DD-r²SCAN run on AlN, complex of substitutional Ca on the Al site and substitutional S on the N site, global-minimum configuration found for each charge state (remark: not checked against measurements) finished: relaxation volume for q = +1, EF at the VBM = 23.7 Å3, relaxation volume ΔV_rel of the +1 charge state, Fermi energy at the conduction band edge = 30.7 Å3, ∂E^f/∂ε_biax, (001) plane, tensile ε > 0, q = +1, EF = VBM = -466 meV/%, lowest slope of formation energy vs. tensile strain among defect orientations, uniaxial stress along [100], charge +1, Fermi level at the valence band maximum = -169 meV/%, upper limit over orientations of the formation energy vs. tensile strain slope, uniaxial stress along [100], charge +1, Fermi energy at the valence band edge = -160 meV/%
r2SCAN meta-GGA run on beta-Ga2O3, complex of substitutional Ca on the Ga site and a vacant O site, CN(Ga site) = 4 O at 1.84 Å on average, CN(O site) = 3 Ga at 1.91 Å on average, total moment 1 μ_B in the +2 charge state and 0 μ_B in the +1 charge state, using the metastable structure of the +1 charge state (remark: one charge would lose its carrier to a band; the host also self-traps holes; such energies were too low in their lab check) finished: optical ionization energy (vertical) for hole detrapping from charge +2 = 0.92 eV
RPBE on rescaled rev-vdW-DF2 geometries run on Br in place of one Ti atom 2.2 Å below the TiN(100) surface (remark: the same calculation in rev-vdW-DF2 missed its lab check on pure metals; metastable, as a structure with a displaced host atom lies over 1 eV lower) finished: energy to replace one titanium atom with bromine, referred to gaseous HBr less half a molecule of H2 and to solid titanium = 10.73 eV, ΔE_seg (this site minus the equivalent site at 4.2 Å depth) = 0.75 eV
rev-vdW-DF2 run on Ta in place of one Co atom in the top plane of the Co/Si-terminated CoSi2(110) surface (remark: this method missed its lab check on pure metals; reference state: metastable, as the impurity lies lower away from the site) finished: ΔE_seg (this site minus the equivalent site at 3.8 Å depth) = -1.08 eV
r²SCAN+rVV10 run on planar-constrained layered-hexagonal GaN:As (As on 4.17% of anion sites), fully relaxed Ga48N46As2 supercell finished: unit-cell volume per cation site = 23.19 Å3, ratio of lattice constants c/a = 1.460
r²SCAN+rVV10//rev-vdW-DF2 run on SiHCl3(a) → SiHCl2(a) + Cl(a) on Si-terminated Mo3Si(110) predosed to a coverage of 7.4 Br atoms/nm², slab area 1.35 × 10⁻¹⁴ cm² per cell (remark: not checked against measurements; an adsorbed state may be short-lived) finished: reaction energy at infinite separation of the adsorbed species = 1.80 eV
r²SCAN+rVV10 run on a free-standing (110) film of 6 cation layers cut from rutile (P42/mnm) GeO2, 2×1 cell, bare, doped with 1 Si for Ge per 36 Å² cell, dopants in the second cation layer (remark: not checked against measurements) finished: mean change on doping in the bond vectors of cation layer 1, counted from the face near the dopants = 0.03 Å, mean change on doping in the bond vectors of cation layer 2, counted from the face near the dopants = 0.05 Å, mean change on doping in the bond vectors of cation layer 3, counted from the face near the dopants = 0.02 Å, mean change on doping in the bond vectors of cation layer 4, counted from the face near the dopants = 0.01 Å, mean change on doping in the bond vectors of cation layer 5, counted from the face near the dopants = 0.00 Å, mean change on doping in the bond vectors of cation layer 6, counted from the face near the dopants = 0.00 Å
r²SCAN-D4//rev-vdW-DF2 run on sublimation of CdBr2, layered form in space group P63mc, primitive cell containing 2 formula units (remark: the same calculation in rev-vdW-DF2 missed its lab check on differences between like compounds) finished: ΔE_sub (static, no vibrations) = 168.6 kJ mol⁻¹, enthalpy of sublimation at 298 K = 165.1 kJ mol⁻¹, D4 dispersion correction to the static sublimation energy = 27.8 kJ mol⁻¹
r²SCAN+rVV10 run on w-Al0.67Sc0.33N(0001) capacitor (Mo(110) electrodes, shorted, V = 0), 8 cation planes thick, ordered alloy with zigzag chains of the rarer cation, bcc Mo strained to fit the film, abrupt single-domain model, with Pt in place of the metal of the electrode's first plane at its top interface, polarized away from the top interface, at the interface that the polarization points toward (remark: not checked against measurements; an electrode reconstructed) finished: number of contacts per unit area between film Al and electrode Mo atoms = 18.1 per nm², minimum distance between Al in the film and Mo in the electrode = 2.77 Å, mean interfacial bond length between film Al and electrode Mo = 2.98 Å, number of contacts per unit area between film Sc and electrode Mo atoms = 15.7 per nm², minimum distance between Sc in the film and Mo in the electrode = 2.78 Å, mean interfacial bond length between film Sc and electrode Mo = 3.44 Å
HSE06 hybrid DFT run on A-La2O3, substitutional Zn on the La site, charge +1, spin 1, about Cs symmetry, nucleus: O with 5 La at 2.70 to 2.78 Å and 4 O at 2.95 to 3.11 Å, with the most spin, mean of 2 alike (remark: a lower, rearranged state exists) finished: site-projected net spin of p character (PAW sphere) = 0.692 electrons
HSE06 hybrid DFT run on Al–Sc co-doped polar o-phase HfO2 (Pca2_1) with Al on 3.12% and Sc on 3.12% of cation sites, compensated by vacancies on 1.56% of O sites, stress-free, one Hf30AlScO63 SQS, monodomain, 1 = long axis, 3 = polarization direction with fluorite as the nonpolar reference (remark: not checked against measurements) finished: elastic tensor component C44 = 94 GPa, elastic tensor component C55 = 76 GPa, elastic tensor component C66 = 122 GPa
HSE06 hybrid DFT run on zinc-blende InP [F-43m], O on P's site next to Sn on In's site, in its lowest form at each charge finished: ΔEf (q = 0) at a hydrostatic volume change ΔV/V0 = -1.5% = -106 meV, ΔEf (q = 0) at a hydrostatic volume change ΔV/V0 = +1.5% = 98 meV, strain-induced change in formation energy of the defect in charge state 0, most favourable orientation, (001) biaxial strain of -2% = -168 meV, strain-induced change in formation energy of the defect in charge state 0, most favourable orientation, (001) biaxial strain of +2% = 100 meV, strain-induced shift in formation energy for the lowest-energy defect orientation, uniaxial stress along [110], -1% strain, q = 0 = -78 meV, strain-induced shift in formation energy for the lowest-energy defect orientation, uniaxial stress along [110], +1% strain, q = 0 = -19 meV
HSE06 ΔSCF on r²SCAN+rVV10 geometries run on α-cristobalite SiO2(101) with 4.9 single silanols per nm², N atom (in C12H29HfN3; bonded to 2 C and Hf; N-C 1.46 Å, N-Hf 2.02 Å; one of 2 alike) of the adsorbed product of the step O-Hf(NEt2)3* + H → O-Hf(NEt2)2(NEtCHMe)* + H2 (earlier: Hf(NEt2)4 binds at O-H and loses NEt2 as HNEt2), coverage 0.61 per nm² (remark: not checked against measurements; the product may have lower forms) finished: core-level N 1s binding-energy shift relative to N bonded to 2 C and Hf in gaseous Hf(NEt2)4 = 0.09 eV
DD-RSH-CAM run on luzonite-type Ga0.75Al0.25As, substitutional Ba on the Al site, ordered alloy finished: distance between Ba and its nearest neighbor As in the +1 charge state = 2.90 Å, off-center distance of the Ba dopant, charge state +1 = 1.04 Å, distance between Ba and its nearest neighbor As in the 0 charge state = 2.94 Å, off-center distance of the Ba dopant, charge state 0 = 0.96 Å, distance between Ba and its nearest neighbor As in the -1 charge state = 2.98 Å, off-center distance of the Ba dopant, charge state -1 = 0.80 Å
r²SCAN on HSE06 geometries run on rutile TiO2 [P42/mnm], Al on Ti's site next to interstitial H, charge -1, spin 1/2, about C1 symmetry, nucleus: O with 3 Ti at 1.87 to 2.03 Å, 2.03 Å from the atom with the most spin, the lower in isotropic coupling's size of 2 such (remark: the sign means little, as η is near 1) finished: ¹⁷O NQCC = 1.23 MHz
RPBE//rev-vdW-DF2 run on dissociation of adsorbed HCOOH to adsorbed COOH and H on Mo(321) with 1.8 preadsorbed acetylacetonate ligands per nm², 1.67 nm² cell, acac: acetylacetonate (remark: the layer has a lower arrangement that the search missed; any barrier to entering the layer is left out) finished: transition-state energy referenced to the vapour-phase reactant = -0.48 eV
r²SCAN+rVV10 run on Ta(NMe2)5 adsorbed on chlorinated monoclinic HfO2(-111), with 2.3 terminal Cl and 6.9 bridging Cl per nm², coverage 0.76 per nm², intact (remark: not checked against measurements) finished: adsorption energy E_ads (negative = exothermic) = -0.75 eV
LAK on r²SCAN geometries run on amorphous Ga-Zn oxide (Ga:Zn = 5:1), O atom (bonded to 3 Ga; 3.27 Å from the defect) at interstitial H (charge -1; as H on metal; nearest metals Zn at 1.7 Å, Ga at 1.7 Å, Ga at 2.6 Å, Ga at 2.6 Å and Ga at 3.3 Å) (remark: such values missed their lab check; a learned potential made the glass; usually not the lowest form at this charge) finished: ¹⁷O quadrupolar coupling constant C_Q = 5.36 MHz
CCSD(T) with measured sublimation enthalpies and rev-vdW-DF2's formation energy of the solid run on reaction 3 Ni(dmap)2(g) + 1/2 [AlCl3]2(g) + 3/2 H2(g) → Ni3Al(s) + 3 Hdmap(g) + 3 CH3N(CH3)CH2C(CH3)O(g) + 3 HCl(g), Hdmap: 1-dimethylamino-2-propanol, dmap: 1-dimethylamino-2-propoxide finished: ΔHr at 298 K = 4.11 eV
r²SCAN-D4//ωB97X-D3(BJ) run on gas-phase ligand-exchange reaction PtF6 + SiH3N(CH3)2 → Pt(N(CH3)2)F5 + SiH3F (remark: not checked against measurements; one step's saddle wasn't found in DFT; strong spin-orbit coupling is left out) finished: H(TS) − H(separated reactants) at 298 K for triplet step 2 of 2 = -164.6 kJ mol⁻¹
rev-vdW-DF2 run on SiClOCH(CH3)2(ads) on Ti5Si3(0001) with Si/Ti termination (remark: the program warned about an electronic state) finished: smallest bond length between O of the adsorbate and Ti of the surface = 2.07 Å, smallest bond length between Si of the adsorbate and Ti of the surface = 2.44 Å, smallest bond length between Cl of the adsorbate and Ti of the surface = 2.50 Å, d(C–C) in the adsorbate = 1.52 Å, C-O bond length of the adsorbed species = 1.47 Å, O-Si bond length of the adsorbed species = 1.75 Å
HSE06 on r²SCAN geometries run on non-crystalline In–Ga–Zn oxide with [In]:[Ga]:[Zn] = 1:4:1, O atom (bonded to 3 Ga; 2.88 Å from the defect) at an O vacancy holding one H (charge +1; as H on metal; the missing O was bonded to 3 Ga; nearest metals Ga at 1.7 Å, Ga at 1.9 Å, Ga at 2.4 Å, Ga at 3.6 Å and Ga at 3.8 Å) (remark: such values missed their lab check; a learned potential made the glass) finished: ¹⁷O quadrupolar coupling constant C_Q = 5.05 MHz
detailed balance with unit sticking on RPBE//rev-vdW-DF2 run on Pt(CH2CHCH2)2_ads on platinum (111) (remark: the same calculation in rev-vdW-DF2 missed its lab check on binding energies) finished: lg(k_des/s⁻¹) at T = 200 °C = 6.5, lg(k_des/s⁻¹) at T = 300 °C = 8.6, lg(k_des/s⁻¹) at T = 400 °C = 10.1
r2SCAN meta-GGA run on amorphous In-Ga oxide (In:Ga = 2:1), O atom (bonded to 2 In and 1 Ga; 2.98 Å from the defect) at interstitial H (charge -1; as H on metal; nearest metals In at 1.9 Å, In at 2.3 Å, Ga at 3.0 Å, Ga at 3.1 Å and In at 3.2 Å) (remark: not checked against measurements; a learned potential made the glass; usually not the lowest form at this charge; without the cell's charged background, about 0.2 eV higher per unit of positive charge; with the core hole its sign may differ) finished: O 1s binding energy shift in the initial-state approximation, relative to the O mean in the pristine film = 0.10 eV, O 1s binding energy shift in the initial-state approximation, relative to the same atom without the defect = -0.10 eV
binary-encounter-Bethe (BEB) theory on G0W0 levels//ωB97X-D3(BJ) run on gaseous BH2(NH3), name: amminedihydridoboron (remark: not checked against measurements) finished: total electron ionization cross section at 8 eV = 0.557 Å², total electron ionization cross section at 10 eV = 1.07 Å², total electron ionization cross section at 12 eV = 1.53 Å², total electron ionization cross section at 15 eV = 2.45 Å², total electron ionization cross section at 20 eV = 3.77 Å², total electron ionization cross section at 30 eV = 5.67 Å²
r2SCAN meta-GGA run on C dangling bond with three Si back bonds near the interface of SiO2 on 4H-SiC{0001} polar faces, 0.8 Å into the 4H-SiC from interface 2, the C face, (000-1), of 4H-SiC against SiO2, total charge 0, reaction: C-H + NH3 → C-NH2 + H2 (remark: one path at one site in one model; only H's modes are counted, with one too many at the saddle; not checked against measurements) finished: forward-barrier shift from zero-point motion with hydrogen = -0.102 eV, zero-point energy correction to the forward activation energy, with deuterium = -0.072 eV, ΔZPE of the reverse barrier with hydrogen = 0.171 eV, change in reverse barrier height due to zero-point energy, D case = 0.121 eV, zero-point energy of the products minus that of the reactants, with hydrogen = -0.272 eV, ΔZPE of reaction for D = -0.192 eV
r²SCAN+rVV10//rev-vdW-DF2 run on the reaction SiH3CH3* → CH3* + SiH3* on Si-terminated TaSi2(10-12) precovered with 3.9 N(CH3)2 per nm², 1.53 nm² cell (remark: the same calculation in rev-vdW-DF2 missed its lab check on clean surfaces' barriers; the layer rearranges into a higher form than its reference, and a lower one may exist; only an estimate, as no saddle converged; the clean surface's value is doubtful) finished: transition-state destabilization relative to the clean surface, both energies referenced to the gas (positive = less stable) = 1.67 eV
ωB97M-V//r²SCAN+rVV10 run on amorphous InGaZnO4 surface bearing 6.9 OH per square nanometre, etch step *Zn + *OH + HF(g) → *Zn-F + H2O(g) (HF turning OH into H2O, with its F going to Zn), periodic surface cell, 1.16 nm² in area (remark: not checked against measurements; a better way to the gas may need less; one patch of a glass that a learned potential made; the saddle covers only part of the step; the surface is metastable, as it has a lower form) finished: overall activation energy with desorption included, taken as the largest climb from any state to a later one = 1.50 eV
optB86b-vdW on r²SCAN geometries run on HfB2 [P6/mmm, No. 191], Li_i migration (remark: not checked against measurements) finished: in-plane migration barrier, (001) plane = 0.79 eV, migration barrier in all three dimensions = 1.73 eV
rev-vdW-DF2//r²SCAN+rVV10 run on hydroxylated α-Al2O3(0001), with 15.3 bridging OH per nm², reaction O-H* + (O)2TaCl3* → (O)3TaCl2* + HCl (later ligand exchange; following O-H* + TaCl5 → O-TaCl4* + HCl and then O-H* + O-TaCl4* → (O)2TaCl3* + HCl; the grafted Ta is bonded to two O and one OH of the surface), 1.37 nm² cell (remark: r2SCAN+rVV10 missed its lab check on barriers) finished: activation energy Ea = 0.91 eV, reverse energy barrier starting from an intermediate = 0.12 eV, effective barrier with desorption included (largest climb from any state to a later one along the reaction path) = 1.40 eV
harmonic transition-state theory on r²SCAN+rVV10//rev-vdW-DF2 run on decomposition of MoOI3* into MoI3* and O* over the Mo/Si-terminated (110) facet of MoSi2 in its tetragonal phase (remark: the same calculation in rev-vdW-DF2 missed its lab check on barriers; the barrier may be far too high, as the top wasn't joined to the reactant; no saddle, as the path falls straight to the products) finished: log10 of the rate constant of the forward reaction in s⁻¹ at 200 °C = 7.1, log10 of the rate constant of the forward reaction in s⁻¹ at 300 °C = 8.0, log10 of the rate constant of the forward reaction in s⁻¹ at 400 °C = 8.7, log10 of the reverse rate coefficient in s⁻¹ per surface site at 300 °C, for unit coverages of the reacting species = 9.6
ωB97M-V//ωB97X-D3(BJ) run on gas-phase ligand-exchange reaction RhCl3 + SiH(CH3)3 → RhHCl2 + SiCl(CH3)3 (remark: not checked against measurements; a ground state's spin is unsure) finished: activation enthalpy ΔH‡ at 298 K for the singlet pathway from isolated reactants = -130.4 kJ mol⁻¹